- ZnF2(110), vacancy left by removing a top Zn atom (originally bonded to 5 F) and 2 F, 1.65 nm² cell: rev-vdW-DF2//r²SCAN+rVV10 (remark: not checked against measurements) change in energy once the other metal atoms can change sites -0.64 eV
- amorphous-state AlOF, vacancy left by removing a top Al atom (originally bonded to 4 F and 2 O) and 3 F, in a rebuilt form of the surface, 1.39 nm² cell: ωB97M-V//r²SCAN+rVV10 (remark: not checked against measurements; one site of one small amorphous model) change in energy once the other metal atoms can change sites -0.67 eV
- CuI(110), vacancy left by removing a top Cu atom (originally bonded to 3 I) and 1 I, 1.52 nm² cell: r²SCAN+rVV10 (remark: not checked against measurements; includes a rearrangement of the surface; the vacancy's form may be peculiar to r2SCAN+rVV10) change in energy once the other metal atoms can change sites -1.11 eV